Q: What does HSE06-D3(BJ)//r²SCAN+rVV10 with a ωB97M-V cluster correction give for the reaction O-SiH2(NHtBu)* + N2O → O-SiH(NHtBu)(OH)* + N2 (oxidant's insertion; following O-H* + SiH2(NHtBu)2 → O-SiH2(NHtBu)* + tBuNH2; the grafted Si is bonded to one O of the surface) on (101)-oriented alpha-cristobalite SiO2 with a silanol number of 4.9 OH/nm2 (all single silanols) (computational cell spanning 1.63 nm^2) (remark: not checked against measurements; a lower path may exist)?
A: The activation barrier (from the adsorbed state) is 2.12 eV, the transition-state energy (relative to the separated reactants) is 1.83 eV, the reverse barrier (from the adsorbed products) is 6.78 eV and the overall barrier (largest rise from any state to a later one, desorption included) is 2.12 eV.

Q: What does HSE06 give for tetragonal (P42/nmc) Hf0.5Zr0.5O2 with Al on 3.12% of the cation sites and P on 3.12% of the cation sites (stress-free, one quasi-random Hf15Zr15AlPO64 cell) (remark: not checked against measurements; the tetragonal cell is distorted, and is tetragonal only on average)?
A: The shortest edge of the pseudocubic cell is 5.059 Å, the middle edge of the pseudocubic cell is 5.061 Å and the longest edge of the pseudocubic cell is 5.198 Å.

Task: estimate the HSE06 result for Hf0.5Zr0.5O2 with the monoclinic P21/c structure and dual cation substitution by Ge (6.25%) and Ce (6.25%) (0 GPa, Hf14Zr14Ge2Ce2O64 quasirandom supercell, single configuration) (remark: not checked against measurements).
Answer: shortest edge of the pseudocubic cell 5.142 Å, middle edge of the pseudocubic cell 5.144 Å and longest edge of the pseudocubic cell 5.381 Å

Task: estimate the r2SCAN result for an In atom (bonded to 5 O; 2.06 Å from the defect) at an O vacancy (charge +2; the missing O was bonded to 1 In, 1 Ga and 1 Zn; nearest metals In at 2.1 Å, Ga at 2.1 Å, Zn at 2.4 Å, In at 3.2 Å and Ga at 3.3 Å) in non-crystalline In–Ga–Zn oxide with [In]:[Ga]:[Zn] = 3:1:1 (remark: not checked against measurements; a learned potential made the glass; without the cell's charged background, about 0.2 eV higher per unit of positive charge; with the core hole its sign may differ).
Answer: initial-state In 1s binding-energy shift (relative to its element's mean in the defect-free film) -0.02 eV and initial-state In 1s binding-energy shift (relative to the same atom without the defect) 0.10 eV

Q: What does PBEsol on HSE06 geometries give for a substitutional Zn impurity complexed with interstitial Cr (Zn_Si–Cr_i) in diamond cubic silicon (charge +1, spin 3/2, about C3v symmetry, nucleus: Si with 4 Si at 2.35 to 2.36 Å, 4.7 Å from the atom with the most spin, mean of 3 alike) (remark: may be spin-contaminated; the isotropic part lacks core polarization)?
A: The isotropic ²⁹Si hyperfine coupling a is -3.75 MHz and the axial ²⁹Si hyperfine coupling b (A∥ = a + 2b) is -0.23 MHz.

Q: What does r²SCAN+rVV10 give for the Pt(111)/wz-Al0.67Sc0.33N(0001)/Pt(111) heterostructure under short-circuit conditions (8 cation planes thick, ordered alloy with zigzag chains of the rarer cation, fcc Pt strained to fit the film, single domain, with In in place of all the outermost cations at its top interface, polarized toward the top interface) (remark: not checked against measurements; a band edge is near the Fermi level in r2SCAN+rVV10, so carriers may spill into the film)?
A: The out-of-plane zero-field polarization of the structure in the film's middle (counted from the layered hexagonal structure) is 112.8 μC/cm² and the electric displacement field in the film's middle is 116.6 μC/cm².

Q: What does DD-PBE0 on HSE06 geometries give for P at the Ge position complexed with interstitial O (P_Ge–O_i) in zinc-blende Si0.5Ge0.5 (an ordered alloy, charge 0, spin 1/2, about Cs symmetry, nucleus: Si with 4 Ge at 2.40 to 2.41 Å, 5.99 Å from the atom with the most spin, mean of 2 alike) (remark: this charge is never the stable one; probably depends on the cell's size; sensitive to the k-mesh)?
A: The net spin on the atom (in its Voronoi cell) is 0.014 electrons.

Q: What does r²SCAN+rVV10 give for a substrate-free (10-11) slab of 6 cation planes cut from hexagonal La2O3 (space group P-3m1) (planes indexed in a 3.9 × 3.9 × 6.1 Å lattice, (2×1) surface mesh, loading of 5 H2O/55 Å² on each face) (remark: not checked against measurements; sensitive to the arrangement of H; the k-mesh can miss a band edge)?
A: The ionisation energy (mean of both faces) is 5.72 eV, the electron affinity (mean of both faces) is 1.44 eV and the theoretical band gap (counting any surface states) is 4.29 eV.

Q: What does ωB97X-D3(BJ) give for the transition state for conversion of BBr3 and CH3CH(CH3)OH into BBr2OCH(CH3)2 and HBr by homogeneous vapor-phase protonolysis (reaction path with spin multiplicity 1)?
A: The magnitude of the imaginary frequency is 949 cm-1 and the total Hirshfeld charge on the first reactant's atoms is -0.24 e.

Task: estimate the rev-vdW-DF2//r²SCAN+rVV10 result for initially bare α-MoO3(010), after replacing 3.1 O per nm² by S (in-plane supercell area: 1.29 nm2) (remark: the slab may be too thin).
Answer: shift of the vacuum level from the unmodified surface (against the potential deep in the slab) -0.63 eV

Q: What does r²SCAN on r²SCAN+rVV10 geometries give for the reaction Nb-O + CH3OH → Nb-OCH3 + H-O of one molecule with one Nb-O bond in glassy Nb2O5 (one site chosen for a low-lying TS, d(Nb–O) = 2.05 Å, ∠Nb–O–Nb = 135°, 6 O on the attacked Nb, 2 Nb on the leaving O) (remark: not checked against measurements; a learned potential made the glass; the search is unsure in glasses with a metal)?
A: The energy of the molecule beside the bond before it reacts (relative to the free gas and the empty glass) is -0.45 eV.

Q: What does PBEsol give for Ce-doped antipolar orthorhombic Pbca ZrO2 with 12.5% of the cation sites occupied by Ce (epitaxially strained to the (001) plane of the polar phase at 0% biaxial strain, in its own lowest-energy orientation, single Zr28Ce4O64 SQS) (remark: not checked against measurements)?
A: The theoretical band gap (counting any defect levels) is 2.14 eV.

Q: What does one-shot HSE06 on r²SCAN+rVV10 orbitals and geometries give for a free-standing (111) film of 6 cation layers cut from monoclinic (P21/c) HfO2 (bare, doped with 2 Y for Hf and 1 O vacancy per 49 Å² cell, dopants in the middle layers) (remark: not checked against measurements)?
A: The solution energy (taking up bixbyite Y2O3 and giving off monoclinic HfO2) is 0.704 eV per Y.

Q: What does HSE06 give for S on N's site next to Ti on Al's site in wurtzite AlN [P63mc] (charge 0, spin 1, about C3v symmetry, nucleus: Al with 4 N at 1.86 to 1.94 Å, 2.72 Å from the atom with the most spin, mean of 3 alike)?
A: The quadrupole coupling eQVzz/h of ²⁷Al is 2.76 MHz, the field-gradient asymmetry η is 0.75, the net spin on the atom (in its Voronoi cell) is 0.028 electrons, the net p spin on the atom (in its PAW sphere) is 0.001 electrons and the net d spin on the atom (in its PAW sphere) is 0.008 electrons.

Q: What does r²SCAN-D4/SMD//B3LYP-D4 with 12 explicit outer waters give for [Pt(C2H3N3)(H2O)3]²⁺(aq) + C2H3N3(aq) ⇌ [Pt(C2H3N3)2(H2O)2]²⁺(aq) + H2O (ligand, in any protonation state: 1,2,4-triazole) (remark: the same calculation in ωB97M-V/SMD missed its lab check; the method's mean absolute error on like measurements is 2.9 log units; a structure keeps a stray imaginary mode)?
A: The log10 of the binding constant at 25 °C is 10.4.

Q: What does rev-vdW-DF2//r²SCAN+rVV10 give for the reaction O-H* + InMe3 → O-InMe2* + CH4 (first ligand exchange) on hydroxylated monoclinic-phase ZrO2(-111) slab with 2.3 on-top OH, 2.3 bridging OH and 2.3 H2O per nm² (1.33 nm² simulation cell) (remark: not checked against measurements)?
A: The reaction energy (from the separated reactants to the separated products) is -1.98 eV, the reaction energy (from the separated reactants to the adsorbed products, before desorption) is -2.14 eV and the desorption energy of the gaseous product is 0.16 eV.

Task: estimate the ωB97X-D3(BJ) result for the gas-phase ligand exchange Mo((CH3)3CN)2Cl2 + SiH3N(CH3)2 → Mo((CH3)3CN)2(N(CH3)2)Cl + SiH3Cl.
Answer: Mo-Cl distance (reacting bond in the first reactant) 2.29 Å, Mo-Cl Mayer bond order (reacting bond in the first reactant) 0.93, Hirshfeld charge on the Mo in the first reactant 0.70 e, Si-N distance (reacting bond in the second reactant) 1.72 Å, Si-N Mayer bond order (reacting bond in the second reactant) 1.11 and Hirshfeld charge on the Si in the second reactant 0.34 e

Q: What does rev-vdW-DF2 give for the band of the skeletal bend at CH bonded to two C and Ru (mixed with the antisymmetric Ru-C stretch of CH bonded to two C and Ru; the 3rd highest in wavenumber of 4 such; 2 modes per cell) at the reacting site after the step RuCp2 → C10H9Ru* + H* (RuCp2 dissociates at a C-H bond of a ring) on bare Ru(0001) (1.0 nm² cell) (remark: such values missed their lab check in r2SCAN+rVV10; the product may have lower forms)?
A: The harmonic wavenumber (intensity-weighted mean) is 587 cm-1.

Task: estimate the HSE06 on r²SCAN geometries result for an O atom (bonded to 1 In and 2 Zn at 1.89 to 2.00 Å) in non-crystalline In–Ga–Zn oxide with [In]:[Ga]:[Zn] = 3:2:1 (defect-free quenched configuration #8) (remark: such values missed their lab check; a learned potential made the glass; the sign means little, as η is near 1).
Answer: quadrupole coupling C_Q of ¹⁷O 4.65 MHz

Q: What does PBEsol (partly with r²SCAN force constants) + T-matrix and Boltzmann transport give for C at the Zn position (C_Zn) in cubic zinc telluride (charge-neutral) (remark: the same calculation in r2SCAN missed its lab check; from a small supercell, whose images affect the defect strongly)?
A: The threshold defect concentration (lowering the lattice thermal conductivity at 300 K by 10%) is 7.7e+18 cm⁻³ and the threshold defect concentration (lowering the lattice thermal conductivity at 300 K by 50%) is 1e+20 cm⁻³.

Q: What does B3LYP-D4/C-PCM give for the earliest transition state on the aqueous H2O2 oxidation path of the Si-Si bond of the silicon cluster SiH2(SiH3)-SiH3 (2 further explicit waters, etchant at 1 mol/L, multistep oxidation; at this point: Si-O forms)?
A: The Si-Si distance (bond to the leaving group) is 2.338 Å and the magnitude of the imaginary frequency is 52 cm-1.

Q: What does HSE06 on r²SCAN geometries give for SiGe (F-43m) with 6.25% of the Si atoms replaced by Zn (1.5×10²¹ cm⁻³) (ordered alloy supercell, periodic charge-neutral doping, pristine r2SCAN lattice constants, SOC not included) (remark: this method missed its lab check)?
A: The theoretical change in the band gap (undoped host with as many holes in jellium) is 0.004 eV, the optical effective mass (undoped host with as many holes in jellium) is 0.387 m_e and the unscreened plasma energy (undoped host with as many holes in jellium) is 3.23 eV.

Task: estimate the r²SCAN+rVV10 result for Zn_2 cluster on uncovered β-Si3N4(0001) (lowest-lying isomer found, unreacted with the support) (remark: this method missed its lab check; the intact adatom is only metastable; the surface is metastable, as it has a lower form; the flat form isn't level).
Answer: binding energy per atom against isolated adatoms (positive if bound) -0.05 eV and energy to detach one atom as an isolated adatom -0.11 eV

Task: estimate the RPBE on r²SCAN geometries result for Al vacancy diffusion in aluminum [Fm-3m, #225] (self-diffusion).
Answer: activation energy of diffusion with equilibrium vacancies 1.16 eV

Task: estimate the PBEsol on r²SCAN+rVV10 geometries result for the Ruddlesden-Popper phase Ca4Ti3O10 ((001) epilayer, biaxial strain 0%, SG P21/c, ideal R-P axes, a ≤ b) (remark: not checked against measurements; the Ruddlesden-Popper cell can't hold tilts that may lower it).
Answer: mean Born effective charge of O along a -3.01 e, mean Born effective charge of O along b -3.01 e and mean Born effective charge of O along c -2.86 e

Task: estimate the PBEsol on rescaled r²SCAN geometries result for Ar trapped at a vacancy of Sc in ScAl [Pm-3m] (remark: not checked against measurements).
Answer: log10 of the vacancies per host atom needed to trap half of the Ar (100 °C) -47.9, log10 of the vacancies per host atom needed to trap half of the Ar (400 °C) -26.7 and log10 of the vacancies per host atom needed to trap half of the Ar (800 °C) -16.9

Q: What does ωB97X-D3(BJ) give for gaseous Mo(CH3CH2O)Cl4?
A: The dipole moment is 4.99 D.

Q: What does PBEsol ΔSCF on r²SCAN geometries give for Hf on Y's site next to a vacancy of Y in cubic Y2O3 [Ia-3] (charge -2, on the Y site with 6 O at 2.28 Å and the Y site with 6 O at 2.25 to 2.33 Å, atom: O with 3 Y at 2.13 to 2.24 Å, 2.6 Å from the defect) (remark: such values missed their lab check)?
A: The core-level O 1s binding-energy shift (relative to the perfect crystal) is -1.23 eV.

Task: estimate the optB88-vdW//rev-vdW-DF2 result for the reaction TaCp(CO)4* + H* → Ta(CO)4* + CpH* on N-terminated ε-TaN(10-11) (remark: this method puts whole depositions too far uphill).
Answer: reaction energy (each species adsorbed separately) -1.23 eV

Q: What does DD-r²SCAN give for Zn at the Ti position (Zn_Ti) in rutile (titanium dioxide) (M_tot = 1 μ_B at q = -1, M_tot = 0 μ_B at q = -2) (remark: one charge is never the lowest (negative U); depends on the cell's size; the host also self-traps holes; from an extrapolated curve; such barriers missed their lab check, and real ones can be far lower)?
A: The classical capture barrier from the configuration-coordinate curves (hole capture at charge -2) is 0.17 eV and the Marcus capture barrier (hole capture at charge -2) is 0.17 eV.

Q: What does HSE06 on r²SCAN+rVV10 geometries give for antipolar orthorhombic (Pbca) HfO2 with Sc on 12.5% of the cation sites and compensating vacancies on 3.12% of the O sites (clamped to the polar phase's (001) plane at 0% biaxial strain, in its own lowest orientation, one quasi-random Hf28Sc4O62 cell) (remark: not checked against measurements)?
A: The highest filled level relative to the polar Pca21 film's (aligned at the anions) is -0.09 eV and the lowest empty level relative to the polar Pca21 film's (aligned at the anions) is -0.13 eV.

Q: What does r²SCAN+rVV10 give for one In atom on defective free-standing monolayer 1H-MoS2 (a single V_S in the upper face) under 2% biaxial tension (at the saddle point for penetration through the sheet) (remark: the top is a crossing of two electronic states)?
A: The deformation energy of the sheet is 6.17 eV.